Computed values

An O atom (bonded to 1 In, 1 Ga and 1 Zn; 2.97 Å from the defect) at an O vacancy holding one H (charge +1; as H on metal; the missing O was bonded to 2 Ga and 1 Zn; nearest metals Ga at 1.7 Å, Zn at 1.8 Å, Ga at 2.8 Å, Zn at 3.4 Å and Ga at 3.7 Å) in InGaZnO₄ in a low-density amorphous state at 5.24 g/cm³ was studied in r²SCAN (remark: such values missed their lab check; a learned potential made the glass; the structure isn't a minimum in HSE06; includes a lasting rearrangement of the glass), where its ¹⁷O quadrupolar coupling constant C_Q equals 6.28 MHz and its asymmetry parameter η of the electric field gradient tensor equals 0.38.